Compound, Space group, Theory, Electron effective mass [m_e]
α-calcium zinc phosphate, -, r2SCAN meta-GGA, 0.54
TiHf2Mg3N6, "C2/m, No. 12", r2SCAN meta-GGA, 0.50
C19H14FNO2, P-1, r²SCAN+rVV10, 9.80
CuHfF6, Fm-3m, r2SCAN meta-GGA, 2.30
InFeF6, "R-3, No. 148", r²SCAN+U, 49.00
CsY2InS4, P-6m2, r²SCAN+rVV10, 0.77
wurtz-stannite HgCu2SiSe4, -, r2SCAN meta-GGA, 0.09
Al2Se2ICl, "Cm, No. 8", r²SCAN+rVV10, 0.43
PdRb4Si2O7, "P-1, No. 2", r2SCAN meta-GGA, 3.80
NaV3O14S2, "R32, No. 155", r2SCAN meta-GGA, 6.90
AgMg3(CO3)4, C2, r2SCAN meta-GGA, 8.20
YVRh2Bi2, Pmn21, r2SCAN meta-GGA, 1.80
Fr2AgIrF6, Fm-3m, r2SCAN meta-GGA, 0.82
ZnCeFrSe3, "Cmcm, No. 63", r²SCAN+rVV10, 13.00
InTl3O3, "P2_1/m, No. 11", r²SCAN+rVV10, 0.28
InMnLiF6, "P4_2nm, No. 102", r²SCAN+U, 0.58